First-principles data

compound & system & method & result \\
\hline
adsorbed BO on Al/Sc-terminated Al$_3$Sc(111) & - & rev-vdW-DF2 & minimum bond length from adsorbed-species boron to surface aluminum 2.25 Å; minimum bond length from adsorbed-species boron to surface scandium 2.41 Å; minimum bond length from adsorbed-species oxygen to surface scandium 2.16 Å; d_B–O of the adsorbed species 1.27 Å \\
BH$_3$ adsorbed on a bare NiAl(110) slab & intact molecule, surface coverage 1.08 nm^-2 & r2SCAN+rVV10 & min. d(B–Al), adsorbate B to surface Al 2.21 Å; min. d(B–Ni), adsorbate B to surface Ni 2.13 Å; min. d(H–Ni), adsorbate H to surface Ni 1.65 Å; largest change in d(B–H) from the free to the adsorbed molecule 0.120 Å \\
B2 adsorbate on Al$_3$Ta(110), Al-terminated & - & rev-vdW-DF2 & minimum bond length from adsorbed-species boron to surface aluminum 2.06 Å; minimum bond length from adsorbed-species boron to surface tantalum 2.40 Å; B-B bond length of the adsorbed species 1.63 Å \\
BC adsorbate on Al$_3$Ti(110), Al-terminated & - & rev-vdW-DF2 & minimum bond length from adsorbed-species boron to surface aluminum 2.07 Å; minimum bond length from adsorbed-species boron to surface titanium 2.43 Å; minimum bond length from adsorbed-species carbon to surface aluminum 1.99 Å; minimum bond length from adsorbed-species carbon to surface titanium 2.17 Å; d_B–C of the adsorbed species 1.53 Å \\
BN adsorbed on Al-terminated γ-TiAl(110) & - & rev-vdW-DF2 & minimum bond length from adsorbed-species boron to surface aluminum 2.17 Å; minimum bond length from adsorbed-species boron to surface titanium 2.23 Å; minimum bond length from adsorbed-species nitrogen to surface aluminum 1.89 Å; minimum bond length from adsorbed-species nitrogen to surface titanium 2.32 Å; d_B–N of the adsorbed species 1.40 Å \\